[GAM] NaIrSe2 (R-3m): electron band mass = 0.29 mₑ
[PBEsol] Rb2AuF5 (P4/mmm) (remark: doubtful): electron band mass = 2.15 mₑ
[TASK] InGa2P2Sb (Imm2): electron band mass = 0.11 mₑ
[r2SCAN] Ba3OSe2 (P-3m1): electron band mass = 0.45 mₑ
[mBJ] Ba2ZrPtO6 (Fm-3m) (remark: doubtful): electron band mass = 0.40 mₑ
[vdW-DF3-opt1] PbSbO2I (Cmcm): electron band mass = 0.28 mₑ
[r2SCAN] SnPb2SiO8 (Cmmm) (remark: doubtful: the gap is so narrow that the bands may be inverted): electron band mass = 0.14 mₑ
[r2SCAN+D3(BJ)] MgCdZnS3 (Cm): electron band mass = 0.22 mₑ
[r2SCAN] K2NaInI4 (P2/m): electron band mass = 0.53 mₑ
[LDA] Ca4Sc6O13 (I-43m): electron band mass = 0.56 mₑ
[HSE06] Mg2CdZn2Te5 (I-4m2): electron band mass = 0.15 mₑ
[AM05] Cs4OI2 (I4/mmm): electron band mass = 0.33 mₑ
[WC] HgAlSI (P3m1): electron band mass = 0.26 mₑ
[N12-SX] Ba2AlNbO6 (Fm-3m) (remark: doubtful): electron band mass = 0.99 mₑ
[PBEsol+D3(BJ)] K2GaH5 (P4/mmm): electron band mass = 0.39 mₑ
[PBEsol] H4MgCdO4 (P1): electron band mass = 0.36 mₑ